crystal; system; theory; remark; result
substrate-free ultrathin film of anatase-type TiO2 (parent space group I41/amd, (100) orientation, 8 cation layers); 2×1 cell, with 2 × (3 O replaced by 2 N) on each face per 72 Å² cell; r2SCAN+rVV10; "not checked against measurements; the k-mesh can miss a band edge"; EA (bulk band edge, mean of both faces) 4.21 eV
a free-standing (111) film of 5 cation layers cut from polar orthorhombic (Pca21) Hf0.5Zr0.5O2; polar axis c, Hf and Zr in alternate planes, with 4 H2O taken up on each face and 1 × (H⁺ taken off on the positive face and H⁺ added on the negative face) per 45 Å² cell; r2SCAN+rVV10; "not checked against measurements; some molecules are loosely bound and turn easily; sensitive to the arrangement of H; the k-mesh can miss a band edge"; electron affinity E_vac − EC (bulk EC, surface with positive bound polarization charge) 1.70 eV
freestanding (111)-oriented HfO2 thin film 10 cation layers thick, cut from the ferroelectric orthorhombic Pca2_1 phase; polar axis c, with 1 × (F⁻ added on the positive face and O replaced by F on the negative face) per 45 Å² cell; one-shot HSE06 on r2SCAN+rVV10 orbitals and geometries; "not checked against measurements; the k-mesh can miss a band edge"; "electron affinity E_vac − EC (bulk EC, surface with positive bound polarization charge) 2.63 eV; depth of the bulk conduction band minimum below the vacuum level of the negative polar face 1.64 eV"
freestanding (101)-oriented ZrO2 thin film 5 cation layers thick, cut from the ferroelectric orthorhombic Pca2_1 phase; polar axis c, bare; r2SCAN+rVV10; "not checked against measurements; it may have no barrier to the lower form; only metastable; the k-mesh can miss a band edge"; "electron affinity E_vac − EC (bulk EC, surface with positive bound polarization charge) 1.40 eV; depth of the bulk conduction band minimum below the vacuum level of the negative polar face 2.80 eV"